formula  space group  case  measured  theory  calculated band gap [eV]
zinc-blende GaAs  F4̄3m  (110) facet, 12.1 Å thick film  bulk GaAs (zincblende, F-43m): band gap 1.4 eV  PBEsol  0.83
LaGaO₃  -  (100)-cut slab, approximately 8 Å thick, with S on the outermost O sites  -  PBEsol+D3(BJ)  1.56
Ag2S  Pn-3m  -  Ag2S (low-temperature monoclinic, P21/c): band gap 1.0 eV (298 K)  r2SCAN0+D4  3.69
CdHgSSe  R3m  (112̄0) facet, 8.5 Å thick film  -  HSE06  1.91